Computed values

PBEsol predicts that Al11Ti5 (#99) (+3.6% uniaxial strain along [110]) has a mean atomic volume of 16 Å³/atom.